First-principles data

Q: What does r²SCAN give for a Sn_Nb center in Ta2NbWMo2 (No. 35) (1-in-4 replacement)?
A: The ΔE_sub is 0.76 eV.

Q: What does PET-OMat-S (machine-learned potential) give for Sb substituting for Si (site 3 of 5) in Sn2Ge5Si5 (Pm) (1 in 10)?
A: The ΔE_sub is 0.49 eV.

Task: estimate the PBEsol result for a F_O center (site 2 of 4) in BaSr2Hf3O9 (No. 123) (1-in-18 replacement).
Answer: ΔE_sub 1.42 eV

Q: What does PBEsol give for a C_N center in TaNbN (No. 156) (1-in-9 replacement)?
A: The ΔE_sub is 0.87 eV.

Task: estimate the PET-OMat-S (machine-learned potential) result for a Sb_Sn center in TiSnS2Te2 (No. 156) (1-in-4 replacement) (remark: doubtful: it includes the strain energy of another functional's geometry).
Answer: ΔE_sub 0.40 eV

Task: estimate the MACE-MPA-0 (machine-learned potential) result for a Br_Te center (site 1 of 4) in NbWSe2Te2 (No. 156) (1-in-12 replacement) (remark: doubtful: it includes the strain energy of another functional's geometry).
Answer: ΔE_sub 0.45 eV

Task: estimate the PBE result for a C_H center in fluorite-type NbH2 (1-in-16 replacement).
Answer: ΔE_sub 1.81 eV

Task: estimate the PBE result for a P_O center in TiO2 (No. 152) (1-in-18 replacement).
Answer: ΔE_sub 5.83 eV

Q: What does r²SCAN give for Cl substituting for S in PtS (P42/mmc) (1 in 16)?
A: The ΔE_sub is 1.72 eV.

Task: estimate the r²SCAN result for a P_C center (site 2 of 6) in TiSiC2 (No. 156) (1-in-24 replacement).
Answer: ΔE_sub 1.44 eV

Task: estimate the SevenNet-l3i5 (machine-learned potential) result for an Al_Zn center in CaZn2Sb2 (No. 164) (1-in-12 replacement).
Answer: ΔE_sub 0.02 eV

Task: estimate the PBEsol result for a Cu_Co center in MoCo2 (No. 227) (1-in-16 replacement).
Answer: ΔE_sub 0.51 eV

Q: What does r²SCAN give for a Bi_Te center in Mg3Ag2Te4 (No. 215) (1-in-16 replacement) (remark: doubtful: it includes the strain energy of another functional's geometry)?
A: The ΔE_sub is 2.40 eV.

Task: estimate the vdW-DF-C09 result for a Na_K center in monoclinic K2SnCl6 (1-in-8 replacement) (remark: doubtful: it includes the strain energy of another functional's geometry).
Answer: ΔE_sub 0.90 eV

Q: What does PW91 give for an As_Ge center (site 1 of 4) in SnGe4Si7 (No. 1) (1-in-8 replacement) (remark: doubtful: it includes the strain energy of another functional's geometry)?
A: The ΔE_sub is 0.18 eV.

Q: What does PBEsol give for a C_N center (next to 1 Ge and 2 Si) in GeSi5N8 (No. 82) (1-in-16 replacement)?
A: The ΔE_sub is 3.23 eV.

Task: estimate the r²SCAN result for Sb substituting for Si (site 3 of 3) in MoSi3C4 (P3m1) (1 in 12).
Answer: ΔE_sub 3.41 eV

Task: estimate the PBE result for B substituting for Si in Si2N2O (Cmc21) (1 in 12) (remark: doubtful: it includes the strain energy of another functional's geometry).
Answer: ΔE_sub 3.00 eV

Task: estimate the LDA result for an Al_Si center (next to 2 Ge and 2 Si) in SiGe (No. 119) (1-in-15 replacement).
Answer: ΔE_sub 0.57 eV

Q: What does PBE give for Hg substituting for Ga in In2GaAlSb4 (P1) (1 in 4) (remark: doubtful)?
A: The ΔE_sub is 0.81 eV.

Task: estimate the SevenNet-0 (machine-learned potential) result for a Sc_W center in ZrWMo2Si4 (No. 25) (1-in-4 replacement).
Answer: ΔE_sub -1.17 eV

Q: What does r²SCAN give for a Mn_Cd center in rock-salt CdS (1-in-16 replacement)?
A: The ΔE_sub is -0.61 eV.

Task: estimate the SCAN result for F substituting for O in β-TaNO (P21/c) (1 in 8) (remark: doubtful: it includes the strain energy of another functional's geometry).
Answer: ΔE_sub 0.74 eV

Task: estimate the LDA result for a Te_Br center in SiPBr (No. 46) (1-in-10 replacement) (remark: doubtful: it includes the strain energy of another functional's geometry).
Answer: ΔE_sub 1.22 eV